First-principles data

ωB97M-V//ωB97X-D3(BJ) gives the gas-phase dissociation InCl(NEtMe)⁻ → In(NEtMe) + Cl⁻ (remark: not checked against measurements) a dissociation energy at 0 K of 1.38 eV.
ωB97M-V/C-PCM//B3LYP-D4 predicts that the aqueous reaction HF + H4O6Si4 (SMILES O1[SiH]2O[SiH]3O[SiH]1O[SiH](O2)O3) → H5FO6Si4 (SMILES O[SiH]1O[SiH]2O[SiH](F)O[SiH](O1)O2) (undissociated molecules at 1 mol/L in pure water, no explicit solvent) (remark: checked against only a few measurements) has a Gibbs energy of reaction at 25 °C of -78.9 kJ/mol.
detailed balance with unit sticking on optB88-vdW//rev-vdW-DF2 predicts that CH3CCH on the Si-terminated (10-12) surface of NbSi2 (remark: the same calculation in rev-vdW-DF2 missed its lab check on binding energies) has a log10 of the desorption rate constant in s⁻¹ (200 °C) of -8.2, a log10 of the desorption rate constant in s⁻¹ (300 °C) of -3.7 and a log10 of the desorption rate constant in s⁻¹ (400 °C) of -0.6.
HSE06 predicts that a titanium-for-hafnium substitution in monoclinic HfO2 in P2_1/c, No. 14 (charge -2, spin 1, about C1 symmetry, nucleus: Ti with 7 O at 2.14 to 2.34 Å, part of the defect and with the most spin) (remark: transition-metal guests' couplings missed their lab check; the orbital term is left out, and may be large) has an axial ⁴⁷Ti hyperfine coupling b (A∥ = a + 2b) of -2.96 MHz.
r²SCAN+rVV10 with PBEsol's Born charges and ε∞ predicts that rutile TiO2 with 2 La for Ti and 1 O vacancy in 8 formula units (lowest arrangement found, stress-free, space group P1, the ideal rutile cell's axes a ≤ b, single domain at 0 K and fixed strain) (remark: this method missed its lab check; the rutile cell is probably only metastable; the rutile cell is partly reconstructed; undoped rutile TiO2 comes out much too soft) has a mean static permittivity of 23.8, a static permittivity along a of 22.7, a static permittivity along b of 23.4 and a static permittivity along c of 25.2.
PBE0-D3(BJ)/SMD//B3LYP-D4 with no outer waters and a literature proton hydration energy predicts that the aqueous-phase conversion of [Pb(HO2)(H2O)4]⁺ to [Pb(HO2)(OH)(H2O)2] with release of H2O and H⁺ (ligand, in any protonation state: peroxide) (remark: the same calculation in ωB97M-V/SMD missed its lab check; the method's mean absolute error on like measurements is 4.1 log units) has a pKa at 25 °C of 8.3.
harmonic transition-state theory on RPBE//rev-vdW-DF2 gives the reaction O2* → 2 O* on Ir(111) precovered with 2.9 CH2CHCH2 per nm² (1.03 nm² cell) (remark: any barrier to entering the layer is left out) a log10 of the reaction probability per collision from the gas (300 °C, if the layer doesn't block it) of 0.0.
RPBE//r²SCAN+rVV10 gives the reaction SiCl2(g) → SiCl2* (addition to dangling bonds; the Si atom bridges the two sites) at neighbouring atoms of two dimers in one row (bare Si and bare Si) on clean Si(001)-2×1 (2.36 nm² cell) (remark: not checked against measurements; a state with two lone dangling bonds may have a lower, spin-polarized form) a reaction energy (from the separated reactants to the product) of -1.63 eV.
LAK on r²SCAN geometries gives an In atom (neighbours O at 2.12, 2.16, 2.21, 2.23, 2.28 and 2.28 Å; nearest metal Zn at 3.05 Å; 3.59 Å from the defect) at an O vacancy (charge +1; the missing O was bonded to 2 In and 1 Zn; nearest metals Zn at 1.8 Å, In at 2.2 Å, In at 2.3 Å, Zn at 3.2 Å and Zn at 3.3 Å) in amorphous In-Zn oxide (In:Zn = 1:3) (remark: a learned potential made the glass; it may ionize in a larger cell; this form is never the stable one in HSE06) a net s spin on the atom (in its PAW sphere) of 0.002 electrons, a net p spin on the atom (in its PAW sphere) of 0.000 electrons and a net d spin on the atom (in its PAW sphere) of 0.000 electrons.
ωB97M-V//r²SCAN+rVV10 predicts that an inhibitor layer of (dimethylamino)dimethyl(3,3,3-trifluoropropyl)silane (bound by SiMe2(C2H4CF3)(NMe2) + H* → SiC5H10F3* + C2H7N) on methylated amorphous SiO2 as a model for SiOCH, with 2.8 Si–CH3 nm⁻² and 1.4 OH nm⁻² (1.45 nm² cell) (remark: r2SCAN+rVV10 missed its lab check on layers' densities and losses; another form might fill its gaps; one patch of a glass that a learned potential made; the slab may have a lower form) has a saturation coverage (until sites run out or further molecules gain over 0.5 eV less than the first) of 0.7 molecules per nm².
r2SCAN gives an H atom (neighbours Ga at 1.61 Å (which has 3 O), In at 1.99 Å (5 O); nearest O at 2.52 and 2.74 Å) at an O vacancy holding one H (charge +1; as H on metal; the missing O was bonded to 2 In and 1 Ga; nearest metals Ga at 1.8 Å, In at 2.0 Å, In at 2.4 Å, Zn at 3.2 Å and Zn at 3.3 Å) in a-InGaZnO4 (cooling rate 3 K/ps) (remark: such values missed their lab check, which had only other elements; a learned potential made the glass) a quadrupole coupling C_Q of ²H of 0.074 MHz and a field-gradient asymmetry η of 0.36.
ωB97X-D3(BJ) predicts that the gas-phase abstraction Al(C2H5)3 + OH → Al(CH3CH)(C2H5)2 + H2O has a Hirshfeld charge on the Al in the first product of 0.53 e, a O-H distance (new bond in the second product) of 0.96 Å, a O-H Mayer bond order (new bond in the second product) of 1.00 and a Hirshfeld charge on the O in the second product of -0.33 e.
PBEsol predicts that Ti substituting for Al at the Σ5 (310)[001] symmetric tilt grain boundary in RuAl with the CsCl structure (one solute atom per 0.84 nm²) (remark: not checked against measurements) has a segregation energy from a substitutional site in bulk RuAl (negative if bound) (most stable site) of 0.11 eV.
optB88-vdW//rev-vdW-DF2 predicts that Rh(C2H4)2(acac) adsorbed on Rh(111) precovered with 15.9 Si per nm² (1.57 nm² cell, acac: acetylacetonate) (remark: the same calculation in rev-vdW-DF2 missed its lab check on clean surfaces) has an adsorption energy (negative if bound) of -1.21 eV.
LAK on r²SCAN geometries predicts that an O atom (bonded to 1 Ga and 3 Zn; 2.88 Å from the defect) at an O vacancy holding one H (charge +1; as H on metal; the missing O was bonded to 1 Ga and 3 Zn; nearest metals Zn at 1.8 Å, Zn at 1.9 Å, Zn at 2.3 Å, Ga at 2.8 Å and Zn at 3.3 Å) in amorphous indium gallium zinc oxide with an atomic ratio of In:Ga:Zn = 1:3:6 (remark: such values missed their lab check; a learned potential made the glass) has a quadrupole coupling C_Q of ¹⁷O of 2.98 MHz.
r²SCAN+rVV10 gives a Cl atom (bonded to 3 Cu of the surface; one of 2 alike) of reacted GaCl3 (split into ClGa (on Cu) and 2 × Cl (on Cu)) on bare Cu(111) (coverage 1.14 per nm²) (remark: other products may be lower) a shortest bond length Cl-Cu (to the surface) of 2.34 Å, a longest bond length Cl-Cu (to the surface) of 2.39 Å and a height above the adsorbate-free surface's top heavy atom of 1.9 Å.
r²SCAN+rVV10 predicts that polar o-Hf0.5Zr0.5O2 with 12.5% of the cations replaced by Gd and 3.12% of the O sites left vacant as compensation ((111) film at -2% biaxial strain, one quasi-random Hf14Zr14Gd4O62 cell) has an effective coordination number of O of 3.4 and a mean bond length of O of 2.137 Å.
rev-vdW-DF2 with HSE06 band edges gives a cobalt-for-copper substitution in cuprite (Cu2O) (with the pure elements as reservoirs) (remark: not checked against measurements) a formation energy with Fermi level in mid gap of 0.83 eV and a most stable charge with Fermi level in mid gap of 0.00 e.
HSE06 ΔSCF on r²SCAN+rVV10 geometries gives a Si atom (bonded to O and 3 C) of intact adsorbed SiMe3(OEt) on non-crystalline Al2O3 carrying 7.2 OH per nm² of surface (coverage 0.90 per nm²) (remark: not checked against measurements; one small patch, and a learned potential made the glass; the surface is metastable, as it has a lower form) a core-level Si 2p3/2 binding-energy shift (relative to Si bonded to O and 3 C in gaseous SiMe3(OEt)) of 0.54 eV.
rev-vdW-DF2//r²SCAN+rVV10 predicts that the reaction Al* + 3 F* → Al vacancy + AlF3(g) at a top Al atom (originally bonded to 5 F) on α-AlF3(01-12) at its fivefold site (1.92 nm² cell) (remark: not checked against measurements) has a desorption energy of the etch product of 4.76 eV.
LAK on r²SCAN geometries predicts that a Zn atom (bonded to 4 O; 3.22 Å from the defect) at an O vacancy holding two H (charge 0; as two H on metals; the missing O was bonded to 2 In and 2 Zn; nearest metals Zn at 2.0 Å, In at 2.1 Å, In at 2.2 Å, Zn at 2.5 Å and Zn at 3.4 Å) in amorphous indium gallium zinc oxide with an atomic ratio of In:Ga:Zn = 2:1:1 (remark: such values missed their lab check; a learned potential made the glass) has a quadrupole coupling C_Q of ⁶⁷Zn of 15.1 MHz.
HSE06 gives 12.5 cat.% Gd + 6.25 cat.% Ti co-doped tetragonal ZrO2 (P42/nmc) with compensating O vacancies on 3.12% of O sites (stress-free, one quasi-random Zr26Gd4Ti2O62 cell) (remark: the same calculation in r2SCAN+rVV10 missed its lab check; the tetragonal cell is distorted, and is tetragonal only on average; the cell is held, and may deform if free) a mean static permittivity (at fixed strain) of 32.0, a lowest principal static permittivity (at fixed strain) of 26.7, a middle principal static permittivity (at fixed strain) of 33.5 and a highest principal static permittivity (at fixed strain) of 35.8.
B3LYP-D4/C-PCM with no outer waters gives [Si(C2H2O3)(OH)3]⁻ in aqueous solution (trigonal bipyramidal, singlet, ligand bound by 1 alcohol O and 1 carboxyl O; ligand, in any protonation state: glycolate) a bond length from Si to the ligand's alcohol O of 1.686 Å, a bond length from Si to the ligand's carboxyl O of 1.993 Å, a shortest bond length from Si to hydroxide of 1.669 Å and a longest bond length from Si to hydroxide of 1.700 Å.
rev-vdW-DF2 gives the reaction Ru(chd)(CO)3* + O* → Ru(cyclo[CH2CHCHCHCHCH])(CO)3* + OH* on Ru(0001) precovered with 7.5 O per nm² (1.59 nm² cell, chd: 1,3-cyclohexadiene) (remark: this method missed its lab check on clean surfaces' barriers) an activation barrier from the separately adsorbed reactants of 1.57 eV.